Calculated properties

Calculations on Al-site Si complexed with Al-site Ga (SiAl–GaAl) in AlN (charge +1, C1 symmetry, atom: the defect's Si, with 4 N as neighbours) with DFT (r2SCAN) yield an on-site force constant (stiffest axis, with all other atoms held) of 32.1 eV/Å², an on-site force constant (middle axis, with all other atoms held) of 31.7 eV/Å² and an on-site force constant (softest axis, with all other atoms held) of 29.8 eV/Å².
With DFT (r2SCAN), we obtain for Hf-site Ti complexed with O-site S (TiHf–SO) in monoclinic HfO2 (space group P21/c) (charge +4, at a 3-fold site of O, C1 symmetry, atom: the defect's S, with 2 O, 1 Ti and 2 Hf as neighbours) an on-site force constant (stiffest axis, with all other atoms held) of 39.0 eV/Å², an on-site force constant (middle axis, with all other atoms held) of 31.0 eV/Å² and an on-site force constant (softest axis, with all other atoms held) of 18.6 eV/Å².
Calculations on a substitutional S atom complexed with a substitutional S atom (SC–SC) in cubic C (space group Fd-3m) (charge 0, C2h but nearly D3d symmetry, atom: one of the defect's two S, with 1 S and 3 C as neighbours) with DFT (r2SCAN) yield an on-site force constant (stiffest axis, with all other atoms held) of 119.9 eV/Å², an on-site force constant (middle axis, with all other atoms held) of 28.7 eV/Å² and an on-site force constant (softest axis, with all other atoms held) of 26.3 eV/Å².
Calculations on Se-site N (NSe) in 2H-WSe2 (2H polytype, at the measured lattice, charge -1, C3v symmetry, atom: the defect's N, with 3 W as neighbours) with DFT (r2SCAN) yield an on-site force constant (stiffest axis, with all other atoms held) of 16.7 eV/Å², an on-site force constant (middle axis, with all other atoms held) of 16.5 eV/Å² and an on-site force constant (softest axis, with all other atoms held) of 16.1 eV/Å².
With DFT (r2SCAN), we obtain for Be on Ga's site next to Si on Ga's site in wurtzite GaN (space group P63mc) (charge 0, Cs symmetry, atom: the defect's Be, with 4 N as neighbours) an on-site force constant (stiffest axis, with all other atoms held) of 11.4 eV/Å², an on-site force constant (middle axis, with all other atoms held) of 10.5 eV/Å² and an on-site force constant (softest axis, with all other atoms held) of 6.39 eV/Å².
Calculations on Sn-site Ta complexed with O-site N (TaSn–NO) in rutile SnO2 (charge 0, Cs symmetry, atom: the defect's N, with 1 Ta and 2 Sn as neighbours) with DFT (r2SCAN) yield an on-site force constant (stiffest axis, with all other atoms held) of 37.2 eV/Å², an on-site force constant (middle axis, with all other atoms held) of 18.9 eV/Å² and an on-site force constant (softest axis, with all other atoms held) of 6.37 eV/Å².
Calculations on a P antisite on the In site complexed with a P antisite on the In site (PIn–PIn) in InP (charge -2, C1 symmetry, atom: the other of the defect's two P, with 3 P as neighbours) with DFT (r2SCAN) (remark: further local modes may be missing) yield an on-site force constant (stiffest axis, with all other atoms held) of 15.6 eV/Å², an on-site force constant (middle axis, with all other atoms held) of 12.4 eV/Å² and an on-site force constant (softest axis, with all other atoms held) of 8.23 eV/Å².
With DFT (r2SCAN), we obtain for a vacancy of W next to interstitial H in 2H-WS2 (space group P63/mmc) (2H polytype, at the measured lattice, charge -1, Cs symmetry, atom: the defect's H, with 1 S as neighbours) (remark: the ground state's spin is unsure) an on-site force constant (stiffest axis, with all other atoms held) of 23.7 eV/Å², an on-site force constant (middle axis, with all other atoms held) of 1.80 eV/Å², an on-site force constant (softest axis, with all other atoms held) of 1.68 eV/Å² and a harmonic zero-point energy with H less that with D of 70 meV.
With DFT (r2SCAN), we obtain for Al-site Si complexed with O-site C (SiAl–CO) in alpha-Al2O3 (space group R-3c) (charge 0, C1 symmetry, atom: the defect's C, with 1 Si and 3 Al as neighbours) an on-site force constant (stiffest axis, with all other atoms held) of 37.3 eV/Å², an on-site force constant (middle axis, with all other atoms held) of 25.7 eV/Å² and an on-site force constant (softest axis, with all other atoms held) of 13.5 eV/Å².
With DFT (r2SCAN), we obtain for Ga-site Si complexed with Ga-site Mg (SiGa–MgGa) in GaAs (charge 0, Cs symmetry, atom: the defect's Si, with 4 As as neighbours) an on-site force constant (stiffest axis, with all other atoms held) of 13.1 eV/Å², an on-site force constant (middle axis, with all other atoms held) of 12.1 eV/Å² and an on-site force constant (softest axis, with all other atoms held) of 11.6 eV/Å².
With DFT (r2SCAN), we obtain for O-site N complexed with O-site F (NO–FO) in hexagonal La2O3 (charge -2, at a 6-fold site of O and a 4-fold site of O, C1 symmetry, atom: the defect's N, with 4 La as neighbours) an on-site force constant (stiffest axis, with all other atoms held) of 14.4 eV/Å², an on-site force constant (middle axis, with all other atoms held) of 9.09 eV/Å² and an on-site force constant (softest axis, with all other atoms held) of 6.64 eV/Å².
Calculations on In-site Na (NaIn) in bixbyite In2O3 (charge 0, C2 symmetry, atom: the defect's O, with 1 O, 1 Na and 2 In as neighbours) with DFT (r2SCAN) yield an on-site force constant (stiffest axis, with all other atoms held) of 21.0 eV/Å², an on-site force constant (middle axis, with all other atoms held) of 7.03 eV/Å² and an on-site force constant (softest axis, with all other atoms held) of 7.00 eV/Å².
With DFT (r2SCAN), we obtain for Si-site P complexed with Si-site B (PSi–BSi) in 4H-SiC (4H polytype, charge 0, Cs symmetry, atom: the defect's B, with 4 C as neighbours) (remark: the defect has a further local mode, which wasn't calculated) an on-site force constant (stiffest axis, with all other atoms held) of 17.0 eV/Å², an on-site force constant (middle axis, with all other atoms held) of 15.8 eV/Å² and an on-site force constant (softest axis, with all other atoms held) of 12.6 eV/Å².
With DFT (r2SCAN), we obtain for an interstitial H atom complexed with P-site O (H(i)–O(P)) in GaP (charge +2, Cs symmetry, atom: the defect's O, with 1 H and 2 Ga as neighbours) an on-site force constant (stiffest axis, with all other atoms held) of 47.7 eV/Å², an on-site force constant (middle axis, with all other atoms held) of 8.83 eV/Å² and an on-site force constant (softest axis, with all other atoms held) of 4.48 eV/Å².